Simulation summary

Formula, Case, Method, Remark, Result
gas-phase insertion pathway from TiBr₄ + GeH₂ to Ti(GeH₂Br)Br₃, -, transition-state theory with Eckart tunneling on r²SCAN-D4//ωB97X-D3(BJ), "the same calculation in ωB97M-V missed its lab check on rates; overstated, as the saddle lies below the reactants; may be far slower at low pressure", "log10 k at 100 °C (high-pressure limit, k in cm³ molecule⁻¹ s⁻¹) -9.6; log10 k at 200 °C (high-pressure limit, k in cm³ molecule⁻¹ s⁻¹) -9.9; log10 k at 300 °C (high-pressure limit, k in cm³ molecule⁻¹ s⁻¹) -10.4; log10 k at 400 °C (high-pressure limit, k in cm³ molecule⁻¹ s⁻¹) -10.7"
vapor-phase ligand metathesis of IrCl₃ with SiH₂Cl₂ giving IrHCl₂ and SiHCl₃, -, transition-state theory with Eckart tunneling on PBE0-D3(BJ)//ωB97X-D3(BJ), "not checked against measurements; overstated, as the saddle lies below the reactants; strong spin-orbit coupling is left out", "log10 k at 100 °C (high-pressure limit, k in cm³ molecule⁻¹ s⁻¹) -9.6; log10 k at 200 °C (high-pressure limit, k in cm³ molecule⁻¹ s⁻¹) -9.5; log10 k at 300 °C (high-pressure limit, k in cm³ molecule⁻¹ s⁻¹) -9.5; log10 k at 400 °C (high-pressure limit, k in cm³ molecule⁻¹ s⁻¹) -9.7"
gas-phase protolysis RuCp2 + CH3C(O)OH → Ru(CH3C(O)O)Cp + CpH, -, transition-state theory with Eckart tunneling on PBE0-D3(BJ)//ωB97X-D3(BJ), the same calculation in ωB97M-V missed its lab check on rates, "log10 k at 100 °C (high-pressure limit, k in cm³ molecule⁻¹ s⁻¹) -41.6; log10 k at 200 °C (high-pressure limit, k in cm³ molecule⁻¹ s⁻¹) -35.7; log10 k at 300 °C (high-pressure limit, k in cm³ molecule⁻¹ s⁻¹) -31.9; log10 k at 400 °C (high-pressure limit, k in cm³ molecule⁻¹ s⁻¹) -29.2"
vapor-phase ligand metathesis of HfF₄ with BCl₃ giving HfClF₃ and BCl₂F, -, transition-state theory with Eckart tunneling on CCSD(T)//ωB97X-D3(BJ), "not checked against measurements; overstated, as the saddle lies below the reactants; its basis overbinds saddles with such heavy atoms, so the barrier is probably too low", "log10 k at 100 °C (high-pressure limit, k in cm³ molecule⁻¹ s⁻¹) -12.2; log10 k at 200 °C (high-pressure limit, k in cm³ molecule⁻¹ s⁻¹) -12.5; log10 k at 300 °C (high-pressure limit, k in cm³ molecule⁻¹ s⁻¹) -12.7; log10 k at 400 °C (high-pressure limit, k in cm³ molecule⁻¹ s⁻¹) -12.8"
vapor-phase ligand metathesis of NiHCl with SiH₄ giving NiH₂ and SiH₃Cl, -, transition-state theory with Eckart tunneling on ωB97M-V//ωB97X-D3(BJ), not checked against measurements, "log10 k at 100 °C (high-pressure limit, k in cm³ molecule⁻¹ s⁻¹) -20.1; log10 k at 200 °C (high-pressure limit, k in cm³ molecule⁻¹ s⁻¹) -18.4; log10 k at 300 °C (high-pressure limit, k in cm³ molecule⁻¹ s⁻¹) -17.3; log10 k at 400 °C (high-pressure limit, k in cm³ molecule⁻¹ s⁻¹) -16.5"
vapor-phase ligand metathesis of TaHF₄ with SiH₄ giving TaH₂F₃ and SiH₃F, -, transition-state theory with Eckart tunneling on ωB97M-V//ωB97X-D3(BJ), not checked against measurements, "log10 k at 100 °C (high-pressure limit, k in cm³ molecule⁻¹ s⁻¹) -24.9; log10 k at 200 °C (high-pressure limit, k in cm³ molecule⁻¹ s⁻¹) -22.5; log10 k at 300 °C (high-pressure limit, k in cm³ molecule⁻¹ s⁻¹) -20.9; log10 k at 400 °C (high-pressure limit, k in cm³ molecule⁻¹ s⁻¹) -19.7"
the gas-phase ligand exchange MoO2Cl2 + Ga(CH3)3 → MoO2(CH3)Cl + Ga(CH3)2Cl, -, transition-state theory with Eckart tunneling on PBE0-D3(BJ)//ωB97X-D3(BJ), "not checked against measurements; overstated, as the saddle lies below the reactants", "log10 k at 100 °C (high-pressure limit, k in cm³ molecule⁻¹ s⁻¹) -15.4; log10 k at 200 °C (high-pressure limit, k in cm³ molecule⁻¹ s⁻¹) -15.4; log10 k at 300 °C (high-pressure limit, k in cm³ molecule⁻¹ s⁻¹) -15.3; log10 k at 400 °C (high-pressure limit, k in cm³ molecule⁻¹ s⁻¹) -15.2"
vapor-phase ligand metathesis of ZnCl₂ with SiH(CH₃)₃ giving ZnHCl and SiCl(CH₃)₃, -, transition-state theory with Eckart tunneling on CCSD(T)//ωB97X-D3(BJ), "not checked against measurements; its basis overbinds saddles with such heavy atoms, so the barrier is probably too low", "log10 k at 100 °C (high-pressure limit, k in cm³ molecule⁻¹ s⁻¹) -24.8; log10 k at 200 °C (high-pressure limit, k in cm³ molecule⁻¹ s⁻¹) -22.4; log10 k at 300 °C (high-pressure limit, k in cm³ molecule⁻¹ s⁻¹) -20.8; log10 k at 400 °C (high-pressure limit, k in cm³ molecule⁻¹ s⁻¹) -19.7"
gas-phase ligand exchange between Pt(CH₂CHCH₂)₂ and SiH₃N(CH₃)₂ to give Pt(CH₂CHCH₂)(N(CH₃)₂) and SiH₃CH₂CHCH₂, -, transition-state theory with Eckart tunneling on r²SCAN-D4//ωB97X-D3(BJ), not checked against measurements, "log10 k at 100 °C (high-pressure limit, k in cm³ molecule⁻¹ s⁻¹) -28.9; log10 k at 200 °C (high-pressure limit, k in cm³ molecule⁻¹ s⁻¹) -26.3; log10 k at 300 °C (high-pressure limit, k in cm³ molecule⁻¹ s⁻¹) -24.6; log10 k at 400 °C (high-pressure limit, k in cm³ molecule⁻¹ s⁻¹) -23.3"
gas-phase Rh(Me-amd)(CO)₂ + NH₂ -> Rh(CH₃NC(CH₂)NCH₃)(CO)₂ + NH₃, "Me-amd: N,N'-dimethylacetamidinate", transition-state theory with Eckart tunneling on ωB97M-V//ωB97X-D3(BJ), not checked against measurements, "log10 k at 100 °C (high-pressure limit, k in cm³ molecule⁻¹ s⁻¹) -17.1; log10 k at 200 °C (high-pressure limit, k in cm³ molecule⁻¹ s⁻¹) -16.5; log10 k at 300 °C (high-pressure limit, k in cm³ molecule⁻¹ s⁻¹) -16.0; log10 k at 400 °C (high-pressure limit, k in cm³ molecule⁻¹ s⁻¹) -15.5"
Si(CH₃)₄ + CH₃SH → Si(CH₃)₃(SCH₃) + CH₄ (gas-phase protonolysis), -, transition-state theory with Eckart tunneling on PBE0-D3(BJ)//ωB97X-D3(BJ), the same calculation in ωB97M-V missed its lab check on rates, "log10 k at 100 °C (high-pressure limit, k in cm³ molecule⁻¹ s⁻¹) -43.1; log10 k at 200 °C (high-pressure limit, k in cm³ molecule⁻¹ s⁻¹) -37.0; log10 k at 300 °C (high-pressure limit, k in cm³ molecule⁻¹ s⁻¹) -33.0; log10 k at 400 °C (high-pressure limit, k in cm³ molecule⁻¹ s⁻¹) -30.1"
gas-phase silylation Ir(acac)(CO)2 + Si2Cl6 → Ir(SiCl3)(CO)2 + SiCl3OC(CH3)(CHC(CH3)(O)), acac: acetylacetonate, transition-state theory with Eckart tunneling on PW6B95-D3(BJ)//ωB97X-D3(BJ), "not checked against measurements; part of the path wasn't followed, so the barrier may be higher; the pair may be trapped as a complex", "log10 k at 100 °C (high-pressure limit, k in cm³ molecule⁻¹ s⁻¹) -32.4; log10 k at 200 °C (high-pressure limit, k in cm³ molecule⁻¹ s⁻¹) -28.9; log10 k at 300 °C (high-pressure limit, k in cm³ molecule⁻¹ s⁻¹) -26.6; log10 k at 400 °C (high-pressure limit, k in cm³ molecule⁻¹ s⁻¹) -24.9"
the gas-phase protolysis Ir(EtCp)(CO)2 + HCl → IrCl(CO)2 + EtCpH, EtCpH: 1-ethylcyclopentadiene, transition-state theory with Eckart tunneling on PBE0-D3(BJ)//ωB97X-D3(BJ), the same calculation in ωB97M-V missed its lab check on rates; a lower saddle may exist, "log10 k at 100 °C (high-pressure limit, k in cm³ molecule⁻¹ s⁻¹) -28.9; log10 k at 200 °C (high-pressure limit, k in cm³ molecule⁻¹ s⁻¹) -25.7; log10 k at 300 °C (high-pressure limit, k in cm³ molecule⁻¹ s⁻¹) -23.5; log10 k at 400 °C (high-pressure limit, k in cm³ molecule⁻¹ s⁻¹) -22.0"
gas-phase reaction of CpNi(allyl) with SiCl₄ to give CpNiCl and SiCl₃CH₂CHCH₂, -, transition-state theory with Eckart tunneling on r²SCAN-D4//ωB97X-D3(BJ), "not checked against measurements; needs a change of spin, so may be far slower; another path, which needs no crossing of spins, may set the rate", "log₁₀ k_∞ at 100 °C (triplet PES, k_∞ in cm³ molec⁻¹ s⁻¹) -34.1; log₁₀ k_∞ at 200 °C (triplet PES, k_∞ in cm³ molec⁻¹ s⁻¹) -29.9; log₁₀ k_∞ at 300 °C (triplet PES, k_∞ in cm³ molec⁻¹ s⁻¹) -27.2; log₁₀ k_∞ at 400 °C (triplet PES, k_∞ in cm³ molec⁻¹ s⁻¹) -25.3"
gas-phase protolysis WH(NH2)Cp2 + NH3 → W(NH2)2Cp2 + H2, -, transition-state theory with Eckart tunneling on PW6B95-D3(BJ)//ωB97X-D3(BJ), the same calculation in ωB97M-V missed its lab check on rates, "log10 k at 100 °C (high-pressure limit, k in cm³ molecule⁻¹ s⁻¹) -39.5; log10 k at 200 °C (high-pressure limit, k in cm³ molecule⁻¹ s⁻¹) -34.1; log10 k at 300 °C (high-pressure limit, k in cm³ molecule⁻¹ s⁻¹) -30.5; log10 k at 400 °C (high-pressure limit, k in cm³ molecule⁻¹ s⁻¹) -27.9"
the gas-phase protolysis SnCl4 + HBr → SnBrCl3 + HCl, -, transition-state theory with Eckart tunneling on r²SCAN-D4//ωB97X-D3(BJ), the same calculation in ωB97M-V missed its lab check on rates, "log10 k at 100 °C (high-pressure limit, k in cm³ molecule⁻¹ s⁻¹) -19.8; log10 k at 200 °C (high-pressure limit, k in cm³ molecule⁻¹ s⁻¹) -18.3; log10 k at 300 °C (high-pressure limit, k in cm³ molecule⁻¹ s⁻¹) -17.3; log10 k at 400 °C (high-pressure limit, k in cm³ molecule⁻¹ s⁻¹) -16.5"
gas-phase conversion of RuOF₄ to RuO(SiCl₃)F₃ via silylation by SiHCl₃ with release of HF, -, transition-state theory with Eckart tunneling on ωB97M-V//ωB97X-D3(BJ), not checked against measurements, "log10 k at 100 °C (high-pressure limit, k in cm³ molecule⁻¹ s⁻¹) -34.5; log10 k at 200 °C (high-pressure limit, k in cm³ molecule⁻¹ s⁻¹) -30.4; log10 k at 300 °C (high-pressure limit, k in cm³ molecule⁻¹ s⁻¹) -27.6; log10 k at 400 °C (high-pressure limit, k in cm³ molecule⁻¹ s⁻¹) -25.7"
vapor-phase ligand metathesis of TaH₃Br₂ with SiH₄ giving TaH₄Br and SiH₃Br, -, transition-state theory with Eckart tunneling on PW6B95-D3(BJ)//ωB97X-D3(BJ), not checked against measurements, "log10 k at 100 °C (high-pressure limit, k in cm³ molecule⁻¹ s⁻¹) -26.0; log10 k at 200 °C (high-pressure limit, k in cm³ molecule⁻¹ s⁻¹) -22.2; log10 k at 300 °C (high-pressure limit, k in cm³ molecule⁻¹ s⁻¹) -20.0; log10 k at 400 °C (high-pressure limit, k in cm³ molecule⁻¹ s⁻¹) -19.0"
gas-phase insertion SiH(N(CH3)2)3 + GeH2 → CH3N(CH3)Si(GeH3)(N(CH3)2)N(CH3)CH3, -, transition-state theory with Eckart tunneling on PW6B95-D3(BJ)//ωB97X-D3(BJ), "the same calculation in ωB97M-V missed its lab check on rates; overstated, as the saddle lies below the reactants; may be far slower at low pressure", "log10 k at 100 °C (high-pressure limit, k in cm³ molecule⁻¹ s⁻¹) -9.6; log10 k at 200 °C (high-pressure limit, k in cm³ molecule⁻¹ s⁻¹) -10.1; log10 k at 300 °C (high-pressure limit, k in cm³ molecule⁻¹ s⁻¹) -10.8; log10 k at 400 °C (high-pressure limit, k in cm³ molecule⁻¹ s⁻¹) -11.3"
the gas-phase ligand exchange W(CH3)6 + Si2H6 → WH(CH3)5 + CH3SiH2SiH3, -, transition-state theory with Eckart tunneling on PBE0-D3(BJ)//ωB97X-D3(BJ), not checked against measurements, "log10 k at 100 °C (high-pressure limit, k in cm³ molecule⁻¹ s⁻¹) -23.3; log10 k at 200 °C (high-pressure limit, k in cm³ molecule⁻¹ s⁻¹) -21.8; log10 k at 300 °C (high-pressure limit, k in cm³ molecule⁻¹ s⁻¹) -20.8; log10 k at 400 °C (high-pressure limit, k in cm³ molecule⁻¹ s⁻¹) -20.0"
gas-phase silylation Co(acac)2 + Si2H6 → Co(SiH3)(acac) + SiH3OC(CH3)(CHC(CH3)(O)), acac: acetylacetonate, transition-state theory with Eckart tunneling on PW6B95-D3(BJ)//ωB97X-D3(BJ), not checked against measurements, "log10 k at 100 °C (high-pressure limit, k in cm³ molecule⁻¹ s⁻¹) -30.2; log10 k at 200 °C (high-pressure limit, k in cm³ molecule⁻¹ s⁻¹) -27.0; log10 k at 300 °C (high-pressure limit, k in cm³ molecule⁻¹ s⁻¹) -24.8; log10 k at 400 °C (high-pressure limit, k in cm³ molecule⁻¹ s⁻¹) -23.3"
gas-phase abstraction Rh(MeCp)(chd) + NH2 → Rh(cyclo[CH2CHCHCHCHCH])(MeCp) + NH3, "chd: 1,3-cyclohexadiene", transition-state theory with Eckart tunneling on PBE0-D3(BJ)//ωB97X-D3(BJ), "not checked against measurements; overstated, as the saddle lies below the reactants", "log10 k at 100 °C (high-pressure limit, k in cm³ molecule⁻¹ s⁻¹) -12.9; log10 k at 200 °C (high-pressure limit, k in cm³ molecule⁻¹ s⁻¹) -13.0; log10 k at 300 °C (high-pressure limit, k in cm³ molecule⁻¹ s⁻¹) -13.0; log10 k at 400 °C (high-pressure limit, k in cm³ molecule⁻¹ s⁻¹) -12.9"
gas-phase ligand exchange PtH(CH3)2Cp + SiH4 → PtH2(CH3)Cp + SiH3CH3, -, transition-state theory with Eckart tunneling on ωB97M-V//ωB97X-D3(BJ), not checked against measurements, "log10 k at 100 °C (high-pressure limit, k in cm³ molecule⁻¹ s⁻¹) -41.4; log10 k at 200 °C (high-pressure limit, k in cm³ molecule⁻¹ s⁻¹) -35.7; log10 k at 300 °C (high-pressure limit, k in cm³ molecule⁻¹ s⁻¹) -31.9; log10 k at 400 °C (high-pressure limit, k in cm³ molecule⁻¹ s⁻¹) -29.2"
gas-phase protolysis MoCp2Cl2 + HCl → MoCpCl3 + CpH, -, transition-state theory with Eckart tunneling on r²SCAN-D4//ωB97X-D3(BJ), "the same calculation in ωB97M-V missed its lab check on rates; part of the path wasn't followed, so the barrier may be higher; needs a change of spin, so may be far slower; another path, which needs no crossing of spins, may set the rate", "log₁₀ k_∞ at 100 °C (triplet PES, k_∞ in cm³ molec⁻¹ s⁻¹) -25.7; log₁₀ k_∞ at 200 °C (triplet PES, k_∞ in cm³ molec⁻¹ s⁻¹) -23.0; log₁₀ k_∞ at 300 °C (triplet PES, k_∞ in cm³ molec⁻¹ s⁻¹) -21.2; log₁₀ k_∞ at 400 °C (triplet PES, k_∞ in cm³ molec⁻¹ s⁻¹) -19.9"
the gas-phase ligand exchange MoHCp(CO)3 + Al(CH3)3 → Mo(CH3)Cp(CO)3 + AlH(CH3)2, -, transition-state theory with Eckart tunneling on PW6B95-D3(BJ)//ωB97X-D3(BJ), not checked against measurements, "log10 k at 100 °C (high-pressure limit, k in cm³ molecule⁻¹ s⁻¹) -38.2; log10 k at 200 °C (high-pressure limit, k in cm³ molecule⁻¹ s⁻¹) -33.4; log10 k at 300 °C (high-pressure limit, k in cm³ molecule⁻¹ s⁻¹) -30.2; log10 k at 400 °C (high-pressure limit, k in cm³ molecule⁻¹ s⁻¹) -27.9"
BF(CH₃)₂ + HF → BF₂CH₃ + CH₄ (gas-phase protonolysis), -, transition-state theory with Eckart tunneling on r²SCAN-D4//ωB97X-D3(BJ), the same calculation in ωB97M-V missed its lab check on rates, "log10 k at 100 °C (high-pressure limit, k in cm³ molecule⁻¹ s⁻¹) -23.0; log10 k at 200 °C (high-pressure limit, k in cm³ molecule⁻¹ s⁻¹) -20.9; log10 k at 300 °C (high-pressure limit, k in cm³ molecule⁻¹ s⁻¹) -19.5; log10 k at 400 °C (high-pressure limit, k in cm³ molecule⁻¹ s⁻¹) -18.5"
Mo(CH₂CHCH₂)₄ + HI → Mo(CH₂CHCH₂)₃I + CH₃CHCH₂ (gas-phase protonolysis), -, transition-state theory with Eckart tunneling on ωB97M-V//ωB97X-D3(BJ), this method missed its lab check on rates, "log10 k at 100 °C (high-pressure limit, k in cm³ molecule⁻¹ s⁻¹) -22.1; log10 k at 200 °C (high-pressure limit, k in cm³ molecule⁻¹ s⁻¹) -20.1; log10 k at 300 °C (high-pressure limit, k in cm³ molecule⁻¹ s⁻¹) -18.9; log10 k at 400 °C (high-pressure limit, k in cm³ molecule⁻¹ s⁻¹) -17.9"
the gas-phase protolysis MoOCl4 + HBr → MoOBrCl3 + HCl, -, transition-state theory with Eckart tunneling on ωB97M-V//ωB97X-D3(BJ), this method missed its lab check on rates, "log10 k at 100 °C (high-pressure limit, k in cm³ molecule⁻¹ s⁻¹) -19.5; log10 k at 200 °C (high-pressure limit, k in cm³ molecule⁻¹ s⁻¹) -18.2; log10 k at 300 °C (high-pressure limit, k in cm³ molecule⁻¹ s⁻¹) -17.3; log10 k at 400 °C (high-pressure limit, k in cm³ molecule⁻¹ s⁻¹) -16.6"
the gas-phase ligand exchange SiH3OCH3 + BH3 → SiH4 + BH2OCH3, -, transition-state theory with Eckart tunneling on ωB97M-V//ωB97X-D3(BJ), "not checked against measurements; overstated, as the saddle lies below the reactants", "log10 k at 100 °C (high-pressure limit, k in cm³ molecule⁻¹ s⁻¹) -13.5; log10 k at 200 °C (high-pressure limit, k in cm³ molecule⁻¹ s⁻¹) -13.5; log10 k at 300 °C (high-pressure limit, k in cm³ molecule⁻¹ s⁻¹) -13.6; log10 k at 400 °C (high-pressure limit, k in cm³ molecule⁻¹ s⁻¹) -13.5"
protolytic cleavage of a ligand from MoI₄ by (CH₃)₂NNH₂ yielding Mo(CH₃N(CH₃)NH)I3 and HI in the gas phase, -, transition-state theory with Eckart tunneling on ωB97M-V//ωB97X-D3(BJ), "this method missed its lab check on rates; overstated, as the saddle lies below the reactants", "log10 k at 100 °C (high-pressure limit, k in cm³ molecule⁻¹ s⁻¹) -15.5; log10 k at 200 °C (high-pressure limit, k in cm³ molecule⁻¹ s⁻¹) -15.5; log10 k at 300 °C (high-pressure limit, k in cm³ molecule⁻¹ s⁻¹) -15.5; log10 k at 400 °C (high-pressure limit, k in cm³ molecule⁻¹ s⁻¹) -15.4"
the gas-phase protolysis Ta(CH3)2Cl2I + HI → Ta(CH3)Cl2I2 + CH4, -, transition-state theory with Eckart tunneling on PW6B95-D3(BJ)//ωB97X-D3(BJ), the same calculation in ωB97M-V missed its lab check on rates, "log10 k at 100 °C (high-pressure limit, k in cm³ molecule⁻¹ s⁻¹) -19.0; log10 k at 200 °C (high-pressure limit, k in cm³ molecule⁻¹ s⁻¹) -18.0; log10 k at 300 °C (high-pressure limit, k in cm³ molecule⁻¹ s⁻¹) -17.3; log10 k at 400 °C (high-pressure limit, k in cm³ molecule⁻¹ s⁻¹) -16.8"
vapor-phase ligand metathesis of GeH₃CH₃ with Al(CH₃)₃ giving GeH₂(CH₃)₂ and AlH(CH₃)₂, -, transition-state theory with Eckart tunneling on PBE0-D3(BJ)//ωB97X-D3(BJ), not checked against measurements, "log10 k at 100 °C (high-pressure limit, k in cm³ molecule⁻¹ s⁻¹) -27.9; log10 k at 200 °C (high-pressure limit, k in cm³ molecule⁻¹ s⁻¹) -25.1; log10 k at 300 °C (high-pressure limit, k in cm³ molecule⁻¹ s⁻¹) -23.2; log10 k at 400 °C (high-pressure limit, k in cm³ molecule⁻¹ s⁻¹) -21.8"